Computed values

ωB97X-D3(BJ) gives the product complex of the gas-phase protolysis Ni(CH2CHCH2)Cp + HBr → NiCpBr + CH3CHCH2 (multiplicity = 1) a H-C distance (bond that the reaction forms) of 1.10 Å and a H-C Mayer bond order (bond that the reaction forms) of 0.96.
DFT-r2SCAN predicts that Ni substituting for Sc at the Σ3 (112)[1-10] symmetric tilt grain boundary in L12 Al3Sc (substituting on the most open Sc site, one solute atom per 1.64 nm²) (remark: not checked against measurements; the solute relaxes over 1 Å off that site) has a segregation energy from a substitutional site in bulk Al3Sc (negative if bound) of -1.03 eV.
ωB97M-V/C-PCM//B3LYP-D4 with no outer waters gives the reaction of [Co(NH<sub>2</sub>OH)<sub>2</sub>(H<sub>2</sub>O)<sub>4</sub>]²⁺ with NH<sub>2</sub>OH in water to give [Co(NH<sub>2</sub>OH)<sub>3</sub>(H<sub>2</sub>O)<sub>3</sub>]²⁺ and H<sub>2</sub>O (ligand, in any protonation state: hydroxylamine) (remark: the same calculation in ωB97M-V/SMD missed its lab check) a log10 of the binding constant at 25 °C of 2.1.
CCSD(T)//ωB97X-D3(BJ) predicts that the gas-phase dissociation MoCpCl2 → MoCpCl + Cl (remark: not checked against measurements) has a bond dissociation energy at 0 K of 3.83 eV.
r2SCAN+rVV10 predicts that the reaction O-SiH2I* + OH → O-SiHI* + H2O (hydrogen abstraction by a radical; following O-H* + SiH2I2 → O-SiH2I* + HI; the grafted Si is bonded to one O of the surface) on α-cristobalite SiO2(101) with 4.9 single silanols per nm² (1.63 nm² cell) (remark: not checked against measurements; a lower path may exist; depends by tenths of an eV on whether the radical is hydrogen-bonded; depends on whether the radical takes a hydrogen bond; the saddle may be that of another motion) has an activation barrier (from the adsorbed state) of 0.22 eV, a transition-state energy (relative to the separated reactants) of -0.19 eV, a reverse barrier (from the adsorbed products) of 1.66 eV and an overall barrier (largest rise from any state to a later one, desorption included) of 0.55 eV.
rev-vdW-DF2 gives the reaction WF6* → WF5* + F* on Si-terminated tetragonal WSi2(112) precovered with 14.5 Si per nm² (1.24 nm² cell) (remark: the search may have missed a lower arrangement of the layer; the saddle is mainly another motion than the bond's breaking) a W-F distance in the transition state (breaking bond) of 2.23 Å, a magnitude of the transition state's imaginary frequency (rigid slab) of 51 cm-1, a net Bader charge on the adsorbate in the transition state of -0.84 e and a zero-point correction to the forward barrier of -0.01 eV.
r2SCAN molecular dynamics predicts that the recoil ejection of F from the surface of rearranged form of bare monoclinic HfO2(001), then modified (O replaced by 2 F: 0.9 per nm²) (kick along the outward normal to the F atom, which has 2 F-Hf bonds to the surface and is outermost, 1.06 nm² cell at 0 K) (remark: not checked against measurements) has an outward kinetic energy left to the F once it has escaped (estimated after a recoil of 10.63 eV) of 2.49 eV.
rev-vdW-DF2//r2SCAN+rVV10 gives the ligand transfer F* + AlCl(CH3)2 → CH3* + AlFCl(CH3), which hands CH3 to a top Zr atom (originally bonded to 6 F) on β-ZrF<sub>4</sub>(-111) surface (lateral cell area of 1.80 nm²) (remark: not checked against measurements) an energy of the most strongly bound state found (relative to the separated reactants) of -1.27 eV and a reaction energy (from the most strongly bound state found to the separated products) of 1.79 eV.
DD-PBE0 + transition-state theory with r2SCAN prefactors predicts that interstitial H in a non-crystalline In-Sn-Zn mixed oxide (In:Sn:Zn = 1:1:1 by moles of metal) (150-atom cell, configuration 4) (remark: a learned potential made the glass; the activation energy is too high, to judge by measurements on In-Ga-Zn oxides) has a log10 of the defect's diffusivity in cm²/s (charge +1, at 100 °C) of -18.9, a log10 of the defect's diffusivity in cm²/s (charge +1, at 200 °C) of -15.1, a log10 of the defect's diffusivity in cm²/s (charge +1, at 300 °C) of -12.7 and a log10 of the defect's diffusivity in cm²/s (charge +1, at 400 °C) of -11.0.
ωB97M-V/C-PCM//B3LYP-D4 gives the aqueous cleavage of the Ti-N bond of Ti(OH)3-NHTi(OH)3 (a cluster model of the oxidised surface of a nitride of Ti) by water (3 further explicit waters, in pure water, hydrolysis) (remark: this method missed its lab check; the metal has fewer neighbors than in many solids, so may react far more easily than its film; the metal may hold too few waters; ωB97M-V's barriers on metals are below measured ones; forms with a further bridge, which can be much lower, were left out) a Gibbs energy barrier at 25 °C (largest rise from the reactants or any minimum reached first) of 7.9 kJ/mol and a log10 of the Eyring rate per bond in s⁻¹ (25 °C, in pure water) of 11.4.
DD-r2SCAN predicts that the Sc-H pair (Sc<sub>Hf</sub>–H<sub>i</sub>) in HfZrO<sub>4</sub> (Pc) (ordered alloy, lowest-energy configuration for each charge state) (remark: not checked against measurements) has a lowest principal value of the elastic dipole (positive if it expands the crystal) (charge -2, Fermi level at the valence band top) of -2.3 eV, a middle principal value of the elastic dipole (positive if it expands the crystal) (charge -2, Fermi level at the valence band top) of 8.2 eV and a highest principal value of the elastic dipole (positive if it expands the crystal) (charge -2, Fermi level at the valence band top) of 13.2 eV.
harmonic transition-state theory on optB88-vdW//rev-vdW-DF2 predicts that the dissociation of adsorbed RhCl(PF3)2 to adsorbed RhCl(PF3) and PF3 on the Rh(211) surface with CO preadsorbed at a coverage of 7.3 nm⁻² (lateral cell area: 1.78 nm²) (remark: the same calculation in rev-vdW-DF2 missed its lab check on clean surfaces' barriers; it may split as it lands; may be too fast, as any rise to the separated fragments isn't counted) has a log10 of the forward rate constant in s⁻¹ (200 °C) of 11.0, a log10 of the forward rate constant in s⁻¹ (300 °C) of 11.2 and a log10 of the forward rate constant in s⁻¹ (400 °C) of 11.4.
PBEsol on HSE06 geometries predicts that Li on Ga's site next to Si on Ga's site in wurtzite GaN (P63mc) (charge +1, spin 1, about C1 symmetry, nucleus: Ga with 4 N at 1.93 to 1.95 Å, 1.95 Å from the atom with the most spin) (remark: the isotropic part lacks core polarization) has an isotropic ⁶⁹Ga hyperfine coupling a of -35.7 MHz and an axial ⁶⁹Ga hyperfine coupling b (A∥ = a + 2b) of -1.00 MHz.
rev-vdW-DF2//r2SCAN+rVV10 gives MoCl5 adsorbed on fluorinated β-Ga2O3(010), with 2.9 terminal F and 8.7 bridging F per nm² (coverage 0.73 per nm², intact) (remark: not checked against measurements; the surface is metastable, as it has a lower form; at best metastable, as a reacted form is lower in r2SCAN+rVV10) an adsorption energy (negative if bound) of -1.51 eV.
transition-state theory on HSE06-D3(BJ)//r2SCAN+rVV10 gives the reaction AsH2C(CH3)3(g) → AsHC(CH3)3* + H* (dissociative adsorption) at the two atoms of one dimer (bare As and bare As) on GaAs (001) (clean, c(4x4) beta reconstruction) (at the center dimer of a dimer block, 1.28 nm² supercell) (remark: r2SCAN+rVV10 missed its lab check on barriers) a log10 of the rate constant of crossing the barrier in s⁻¹ (from the adsorbed state, 400 °C) of -0.1, a log10 of the rate constant of crossing the barrier in s⁻¹ (from the adsorbed state, 550 °C) of 2.3 and a log10 of the rate constant of crossing the barrier in s⁻¹ (from the adsorbed state, 700 °C) of 3.9.
optB88-vdW//rev-vdW-DF2 predicts that HCOOH(ads) → HCO(ads) + OH(ads) on O-covered Ru(0001), initial O coverage 5.9 atoms nm⁻² (simulation cell of 1.02 nm² in the surface plane) (remark: the same calculation in rev-vdW-DF2 missed its lab check on clean surfaces' barriers; the barrier may be too high, as the path starts above the reactants' lowest state; any barrier to entering the layer is left out) has an energy of the transition state relative to the gas-phase reactant of -0.18 eV.
PBEsol ΔSCF on r2SCAN+rVV10 geometries gives a C atom (in C4H9S; bonded to 2 H, C and S) of reacted BuSH (split into C4H9S (on Zr) and H (on O)) on clean m-ZrO<sub>2</sub>(-111) (coverage 0.75 × 10¹⁴ cm⁻²) (remark: not checked against measurements; other products may be lower) a core-level C 1s binding-energy shift (relative to C bonded to 2 H, C and S in gaseous BuSH) of -1.36 eV.
PW6B95-D3(BJ)//ωB97X-D3(BJ) gives the gas-phase ligand exchange Ni(CH2CHCH2)Cp + SiCl4 → NiCpCl + SiCl3CH2CHCH2 (remark: not checked against measurements; part of the path wasn't followed, so the barrier may be higher) an activation enthalpy at 298 K (from separated reactants, singlet path) of 114.6 kJ/mol.
LAK on r2SCAN geometries gives a Zn atom (bonded to 5 O at 1.94 to 2.25 Å) in amorphous In-Zn oxide (In:Zn = 5:1) (defect-free, quenched sample 5) (remark: such values missed their lab check; a learned potential made the glass) a quadrupole coupling C_Q of ⁶⁷Zn of -21.3 MHz.
r2SCAN on r2SCAN+rVV10 geometries predicts that a surface Ge atom (bonded to 3 Ge, and to Mo of the adsorbate; 1.8 Å below the adsorbate-free surface's top heavy atom) beside the adsorbed product of the step MoO2Cl* → MoO2* + Cl* (earlier: MoO2Cl2 dissociates at its bond to Cl) on clean Ge(100)-p(2×2) surface with asymmetric dimers (coverage 0.78 × 10¹⁴ cm⁻²) (remark: the product may have lower forms) has a Bader charge of Ge (ground state) of -0.12 e and a Bader charge of Ge (with the core hole, counting its charge) of -0.45 e.
DFT-PBEsol gives anatase TiO2 with 1 B for Ti and 1 F for O in 16 formula units (lowest arrangement found, stress-free, space group P1, the ideal anatase cell's axes a ≤ b, single domain at 0 K and fixed strain) (remark: the same calculation in r2SCAN+rVV10 missed its lab check; the cell is polar, so this may be a frozen ferroelectric's response) a mean static permittivity of 46.6, a static permittivity along a of 59.5, a static permittivity along b of 52.7 and a static permittivity along c of 27.4.
DFT-r2SCAN predicts that an O atom (bonded to 2 Ga and 1 Zn; 2.02 Å from the defect) at an O vacancy (charge 0; the missing O was bonded to 1 In, 1 Ga and 1 Zn; nearest metals Ga at 1.5 Å, In at 1.8 Å, Zn at 2.5 Å, Ga at 3.3 Å and Ga at 3.5 Å) in amorphous 1:4:1 indium-gallium-zinc oxide (remark: such values missed their lab check; a learned potential made the glass) has a quadrupole coupling C_Q of ¹⁷O of 5.70 MHz and a field-gradient asymmetry η of 0.19.
DFT-PBEsol gives polar orthorhombic HfO<sub>2</sub> (space group Pca2_1) with 6.25% of the cations replaced by Mg and 12.5% by Nb (zero pressure, one Hf<sub>26</sub>Nb<sub>4</sub>Mg<sub>2</sub>O<sub>64</sub> SQS) (remark: not checked against measurements) a Hill bulk modulus of 200 GPa and a Hill shear modulus of 104 GPa.
DD-PBE0 on HSE06 geometries predicts that the Ta-Zn pair (TaSn–ZnSn) in rutile SnO<sub>2</sub> (P4<sub>2</sub>/mnm) (charge +1, spin 1, about C1 symmetry, nucleus: Sn with 6 O at 2.02 to 2.19 Å, 4.93 Å from the atom with the most spin) has a net spin on the atom (in its Voronoi cell) of -0.007 electrons.
r2SCAN with HSE06 band edges gives Au at an interstitial site (Au<sub>i</sub>) in Al<sub>7</sub>BN<sub>8</sub> (Cm) (alloy with ordered site occupancies) (remark: a lower state may be missing; spin-orbit coupling matters here, and is left out; less sure for a partly filled d or f shell; the carriers may be the host's own; a charge may not be stable; the host's gap may be too narrow) a transition level above valence band (-2/-3) of 4.68 eV and a transition level below conduction band (-2/-3) of 0.40 eV.
PW6B95-D3(BJ)//ωB97X-D3(BJ) gives the BH<sub>2</sub>Br···AlH<sub>2</sub>Br product complex formed by gas-phase ligand exchange between BHBr<sub>2</sub> and AlH<sub>3</sub> (multiplicity = 1) (remark: not checked against measurements) an enthalpy at 298 K relative to the separated reactants of -235.6 kJ/mol.
r2SCAN+rVV10 predicts that acetic acid adsorbed on amorphous Si3N4 with 4.3 F and 4.3 NH per nm² (molecular adsorption, coverage 0.86 nm⁻²) (remark: not checked against measurements; one small patch, and a learned potential made the glass; the surface is metastable, as it has a lower form; at best metastable, as a reacted form is lower in r2SCAN+rVV10) has an adsorption energy (negative if bound) of -0.80 eV.
DFT-PBEsol predicts that (Ba, Hf) co-substituted perovskite CaTiO<sub>3</sub> (1 Ba on Ca sites and 1 Hf on Ti sites per 8 formula units) (stress-free P1 structure, one SQS configuration) (remark: not checked against measurements) has a highest zone-center optical phonon (40-atom cell, no LO-TO splitting) of 811 cm-1.
DFT-r2SCAN predicts that an intact Si-O bond near the HfO<sub>2</sub>/Si interface on the (001) face (0.1 Å into the Si from interface 2, the lower (001) face of Si against HfO2, total charge 0, reaction: Si-O + H2 → Si-H + H-O) (remark: one path at one site in one model; not checked against measurements) has an energy of the initial state relative to the neutral site alone and H2 in the gas of 0.23 eV and an energy of the transition state relative to the neutral site alone and H2 in the gas of 2.54 eV.
DFT-r2SCAN gives the Al-Mo pair (AlIn–MoIn) in bixbyite In<sub>2</sub>O<sub>3</sub> (Ia-3) (C1 geometry, q = +3) (remark: the structure may be metastable in r2SCAN; further local modes may be missing) a bond length Al-O (the shortest at the defect) of 1.860 Å and a net spin moment of 0 μB.
DFT-r2SCAN gives H_O-doped cubic SrTiO<sub>3</sub> (Pm-3m) at 1.23% O-site occupancy (6.2×10^20 cm^-3) (host at its undoped r2SCAN lattice constants, with an ordered array of neutral impurities) (remark: not checked against measurements) a mean linear lattice strain if the cell were freed of 0.011 %, a linear lattice strain per dopant density of 0.18 Å³ and a computed change in the band gap from the dopants' lattice strain alone of -0.001 eV.
binary-encounter-Bethe (BEB) theory on G0W0 levels//ωB97X-D3(BJ) predicts that gaseous MoCpBr2 (name: dibromo(cyclopentadienyl)molybdenum) (remark: not checked against measurements) has an electron-impact ionization rate coefficient (Maxwellian electrons, kT = 2 eV) of 1.4e-15 m³/s, an electron-impact ionization rate coefficient (Maxwellian electrons, kT = 3 eV) of 9e-15 m³/s, an electron-impact ionization rate coefficient (Maxwellian electrons, kT = 5 eV) of 4.9e-14 m³/s and an electron-impact ionization rate coefficient (Maxwellian electrons, kT = 10 eV) of 2.2e-13 m³/s.